cubic NiAl (space group Pm$\bar{3}$m), freestanding 1.82 nm (110) film, slab of 9 atomic layers, ordered O adlayer (8.6 atoms/nm²) on the top surface, 300 K, transport along [001]; r2SCAN (remark: not checked against measurements); ballistic conductance per unit width at E − E$_{F}$ = -0.2 eV 18.6 G₀/nm; ballistic conductance per unit width at E − E$_{F}$ = -0.1 eV 20.0 G₀/nm; ballistic conductance per unit width at E − E$_{F}$ = +0.1 eV 18.9 G₀/nm; ballistic conductance per unit width at E − E$_{F}$ = +0.2 eV 18.3 G₀/nm
tetragonal MgAl$_{2}$ (space group I4$_{1}$/amd); LAK (remark: not checked against measurements); Sharvin conductance per unit area through the (001) plane 0.891 ×10¹⁵ S/m²; Sharvin conductance per unit area through the (100) plane 0.987 ×10¹⁵ S/m²; Sharvin conductance per unit area through the (110) plane 1.02 ×10¹⁵ S/m²; Sharvin conductance per unit area through the (101) plane 0.983 ×10¹⁵ S/m²; Sharvin conductance per unit area through the (111) plane 1.02 ×10¹⁵ S/m²; mean ballistic G/A, averaged over all planes 0.967 ×10¹⁵ S/m²
alpha-quartz SiO2 (space group P3221), Ga on Si's site next to interstitial H, charge +1, spin 1/2, about C1 symmetry, nucleus: O with 1 Si at 1.60 Å and 1 Ga at 1.74 Å, 3.01 Å from the atom with the most spin; PBEsol on HSE06 geometries (remark: HSE06, which gave the structure, may spread the hole too far); Fermi contact hyperfine coupling a$_{iso}$ of ¹⁷O -1.27 MHz; anisotropic part b of the ¹⁷O hyperfine interaction (A∥ = a$_{iso}$ + 2b) -13.7 MHz; ¹⁷O quadrupolar coupling constant C$_{Q}$ -5.19 MHz; spin density integrated over the atom's Voronoi cell 0.087 electrons
gaseous CF3CF=CH2, name: 2,3,3,3-tetrafluoropropene; PBE0-D3(BJ)//ωB97X-D3(BJ) (remark: not checked against measurements; the ion is at best metastable); vertical detachment energy (VDE) of the anion 0.67 eV
thermally driven ALD of molybdenum on Mo(321) with [Mo(η5-C5H5)(CO)2(NO)] in the first half-cycle and H$_{2}$ in the second, doses: 10 Pa for 2 s then 100 Pa for 10 s, with 5 s purges; a mean-field microkinetic model on rev-vdW-DF2 (worse than guessing on published processes) (remark: this model missed its lab check; every site acts as a step edge in the model; the model has no sink for the precursor's carbon, so any that stays limits growth; saturation is unsure, as dense layers rebuild the surface; by-products leave only because the model's crowding weakens their binding; self-limited growth, with solid C favoured); net growth per cycle (GPC) of Mo at 400 °C 0.17 atoms/nm²
SiCl adsorbed on Ni-terminated δ-Ni2Si(100) (axes b < a < c); RPBE//rev-vdW-DF2 (remark: the same calculation in rev-vdW-DF2 missed its lab check); formation energy w.r.t. SiH$_{4}$(g) + HCl(g) + H$_{2}$(g) -1.42 eV
CoH(PF$_{2}$)(PF$_{3}$)(a) → CoH(PF$_{2}$)(a) + PF$_{3}$(a), CoAl(110), Al/Co termination; RPBE//rev-vdW-DF2 (remark: an earlier saddle may be higher); activation energy (E$_{a}$) relative to the adsorbed reactant state 1.04 eV
neutral Sc atom interacting with a neutral Mn atom in vacuum, lowest-energy state found, with respect to the isolated atoms; scalar-relativistic r2SCAN (remark: not checked against measurements); two-body interaction energy at 0.5 Å separation 996.3 eV; two-body interaction energy at 0.6 Å separation 528.8 eV; two-body interaction energy at 0.7 Å separation 283.2 eV; two-body interaction energy at 0.8 Å separation 159.2 eV; two-body interaction energy at 0.9 Å separation 92.75 eV; two-body interaction energy at 1 Å separation 55.13 eV